DFT results

r²SCAN run on Ba2V2O5 [P4/mmm], (111) surface finished: E_surf = 0.76 J/m²
r²SCANh run on Be7Sn9As16 [I-4] finished: E_f = -0.18 eV atom⁻¹
r²SCAN run on ordered AgCuAl2Te3.75Se0.25 [P1], (121) surface finished: E_surf = 0.39 J/m²
r²SCAN+rVV10 run on ordered CuAlTe1.5Se0.5 [C2] finished: crystal density = 5.22 g cm⁻³, ΔE vs. competing phases = 13 meV/atom, cohesive energy Ec = 3.70 eV atom⁻¹
r²SCAN run on YTa3O9 [P21] finished: hydrogenic donor binding energy = 17.5 meV, donor Bohr radius = 10.6 Å, total (electronic + ionic) dielectric constant ε0 for screening of a point charge = 38.7
r²SCAN+rVV10, with faces that a learned potential relaxed and DFT didn't run on TiTa8 [I4/mmm], face: (0 0 1) finished: E_form of a 5 nm particle from MLFF-relaxed slabs not re-relaxed in DFT = 0.413 eV atom⁻¹
r²SCAN run on K2AgNbS4 [Fddd] finished: r2SCAN high-frequency relative permittivity = 4.06
HSE run on (H3O)MgZr2(HSO4)(SO4)5·3H2O [P1] finished: calculated Eg^dir = 5.76 eV
r²SCAN run on Pt2Bi3Sb [P21] finished: B0 = 97 GPa
HSEsol run on CdSiN2 [Pna21] finished: net spin moment = 0.00 μB per atom
r²SCAN run on Ta6O [C2/m] finished: mean atomic volume = 16.3 Å³ per atom
r²SCAN run on Li4MgSi [P-3m1] finished: G = 23 GPa, E-modulus = 55 GPa
an optimally tuned hybrid (PBE-based, with a spin-orbit correction) run on LaTiO2N [I212121] finished: calculated smallest vertical gap minus fundamental gap at the optimally tuned hybrid level = 0.04 eV
r²SCAN+rVV10 run on BiSc3S6 [P21/m], (001) surface finished: E_surf = 0.75 J/m²
r²SCAN run on BaAl4O7 [Pnma] finished: mean atomic volume = 13.5 Å³ per atom
GGA-PBEsol run on Ti4CN [Imma] finished: E_f = -1.06 eV atom⁻¹
r²SCAN run on ZrWAl6 [P4/mmm] finished: E_f = -0.33 eV atom⁻¹
r²SCAN run on Ti4RhAg [P4/mmm], (001) surface finished: r2SCAN-calculated energy of nondissociative adsorption of H2O = -0.85 eV
r²SCAN+rVV10 run on C15 CaRh2 finished: E_f = -0.42 eV atom⁻¹
r²SCAN+rVV10 run on ordered K1.5Na0.5Se [P21/m] finished: mean atomic volume = 30.2 Å³ per atom
HSE run on Mg8CrIr7F48 [R-3] (remark: the magnetic order is undecided) finished: site magnetic moment (max.) = 1.63 μ_B, net magnetization = 0.07 T, E(lowest non-FM order) − E(FM) = 0.0 meV per magnetic atom
RPBE run on ReGaGe [I4mm], (110) surface finished: E_ads(H) from RPBE = -0.733 eV
r²SCAN run on CrB4 [Pnnm] finished: E_f = -0.27 eV atom⁻¹
r²SCAN run on Y24AgAl7O48 [Cm] (remark: the magnetic order is undecided) finished: net spin moment = 0.03 μB per atom
r²SCAN run on Al27AsP26 [F-43m], (110) surface finished: E_surf = 1.04 J/m²
r²SCAN+rVV10 run on RbNi2In9 [P6/mmm] finished: net spin moment = 0.00 μB per atom
r²SCAN run on ordered In0.75Ga0.25P [I-42m], (211) surface finished: E_surf = 0.88 J/m²
r²SCAN run on FeAl15Ge16O48 [P312] finished: mean atomic volume = 11.7 Å³ per atom
r²SCAN+rVV10 run on Ag2CuAsSe4 [I-4] finished: net spin moment = 0.00 μB per atom
r²SCAN run on Zr5CrSb2 [I4/mcm], (100) surface finished: r2SCAN-calculated energy of nondissociative adsorption of NH3 = -1.01 eV
r²SCAN run on ordered In0.5Ga0.5N [I-42d] finished: elongation of the equilibrium crystal shape = 1, equilibrium morphology flatness = 1.01, surface area fraction of the dominant form on the equilibrium crystal shape = 66.2 %, area-weighted mean surface energy from the Wulff construction = 1.72 J/m², ECS sphericity = 0.91
r²SCANh run on SrMg4Hg3Si8P16 [I-4] finished: E_f = -0.37 eV atom⁻¹